Cr1 Pt5 (space group P4/mmm, No. 123) by HISS → calculated band gap 0.00 eV
ordered Cd₀.₇₅Zn₀.₂₅Se₀.₇₅Te₀.₂₅ (space group Cm, No. 8), pressurized to 1.5 GPa by DFT (LDA) → calculated band gap 0.24 eV
niobium monoxide (NbO) (space group Pm3̄m, No. 221), uniaxial ε_[111] = +1%, ε⊥ = 0 by HSE12s → calculated band gap 0.00 eV [expt.: unstrained NbO (NaCl type, Pm-3m): band gap = 0 eV (a metal, no gap)]
tristrontium silicate (Sr₃SiO₅) (space group P4̄3m, No. 215) by M05 → calculated band gap 5.71 eV
As1 Ba1 Bi1 O1 Sr3 (space group I4mm, No. 107) by HISS → calculated band gap 1.65 eV
Hf2 N2 Zr1 (space group R3m, No. 160) by DFT-HSE06 → calculated band gap 0.00 eV
SnVS4 (space group R3m), on the lattice of SnMoS4 by rVV10 → calculated band gap 0.00 eV
scheelite-type zirconium silicate, pressurized to 10 GPa by DFT-HSE06 → calculated band gap 6.12 eV [expt.: ZrSiO4 (body-centred tetragonal, I41/amd) at ambient pressure: band gap = 6.5 eV (approximate experimental value)]
Au2 Br1 Cs3 (space group Immm, No. 71), pressurized to 2 GPa by DFT-PBEsol → calculated band gap 2.25 eV
Ga1 Mg1 Ti1 Zn1 (space group Pmmm, No. 47) by DFT-HSE06 → calculated band gap 0.00 eV
ZnAl2SeTe3 (space group P1), -2.25% uniaxial strain along [001] by RS-DDH → calculated band gap 2.54 eV
silicon ditelluride (SiTe₂) (space group P2₁/c, No. 14) by HSE06+D3(BJ) → calculated band gap 1.39 eV
Ir2 Ta1 Ti1 (space group Pm, No. 6), at the lattice parameters of ZrTaIr₂ by DFT-HSE06 → calculated band gap 0.00 eV
Al1 In1 N3 Sc1 (space group P3m1, No. 156), pressurized to 8 GPa by DFT-r2SCAN → calculated band gap 2.10 eV
F2 O2 Pt1 (space group P1̄, No. 2) by evGW@r2SCAN → calculated band gap 3.63 eV
Ge3 Mo1 Si1 Ti1 (space group C2, No. 5), -0.75% (010) biaxial strain by DFT-HSE06 → calculated band gap 0.00 eV